DFT results

Task: estimate the LC-ωPBE+SOC result for MgGeP2 (I-42d) (+1.5% shear strain between [100] and [001]).
Answer: calculated electronic band gap 6.30 eV
Experiment gives unstrained MgGeP2 (sphalerite, F-43m) a band gap of 2.0 eV.

Task: estimate the DFT-PBEsol result for Sc3CuO6 (P-1) (+3% biaxial strain in the (010) plane, other dimensions held).
Answer: E_strain 22.63 meV/atom and mean in-plane stress (negative in compression) 10.58 GPa

Task: estimate the r2SCAN+rVV10 result for TiTaAgC (R3m).
Answer: formation energy per atom -0.45 eV/atom

Task: estimate the PET-OMat-S (machine-learned potential) result for ScInSSe (R3m).
Answer: shear modulus (VRH average) 18.68 GPa, Young's modulus (Voigt–Reuss–Hill average) 47.50 GPa, stiffness matrix element C11 68.94 GPa, stiffness matrix element C12 19.50 GPa, stiffness matrix element C13 16.58 GPa and stiffness matrix element C33 68.48 GPa

Task: estimate the DFT-PBEsol result for Ag5Al (#123) (under an applied pressure of 1.5 GPa) (remark: without LO-TO splitting).
Answer: maximum zone-center phonon frequency (no LO-TO splitting) 258 1/cm

Task: estimate the DFT-r2SCAN result for ordered MgCd1.5Zn0.5Sc (#115).
Answer: electronic density of states near the Fermi level (within about 0.2 eV) 0.347 states/eV per atom

Task: estimate the DFT-PBEsol result for Fe2GaV (Fm-3m).
Answer: electronic density of states near the Fermi level (within about 0.2 eV) 0.145 states/eV per atom

Task: estimate the DFT-r2SCAN result for MgInAlO4 (R3m) (+1% uniaxial strain along [0001]).
Answer: lowest zone-center optical phonon frequency (negative if imaginary) 123.8 1/cm, orientation-averaged phonon thermal conductivity at room temperature 26.71 W/mK, κL perpendicular to c at room temperature 30.52 W/mK, c-axis lattice thermal conductivity at room temperature 19.09 W/mK and direction-averaged lattice contribution to the thermal conductivity at room temperature with every element isotopically pure 26.90 W/mK

Q: What does CHGNet 0.3.0 (machine-learned potential) give for Ru2Co2Ni (P2/m)?
A: The average volume per atom is 12.3 Å³ per atom.

Task: estimate the DFT-PBEsol result for KLiS (#187).
Answer: stiffness matrix element C33 49.26 GPa, stiffness matrix element C44 13.23 GPa, ν_VRH 0.232, isotropic aggregate VP 5.269 km s⁻¹, transverse elastic wave velocity in the polycrystal 3.112 km s⁻¹ and Debye temperature derived from elastic moduli 363.8 K

Q: What does DFT-r2SCAN give for ordered BeS0.5Se0.5 (#122) (under an applied pressure of 4 GPa)?
A: The static dielectric constant ε0 is 7.1.

Q: What does optB88-vdW give for TiAuAg2 (#139) (in the ScAuAg2 lattice)?
A: The electronic density of states near the Fermi level (within about 0.2 eV) is 1.068 states/eV per atom, the mean magnitude of the group velocity on the Fermi surface is 2.262 10⁵ m/s, the spin polarisation near the Fermi level is 42.32 % and the maximum spin magnetic moment on a single atom is 0.684 Bohr magnetons.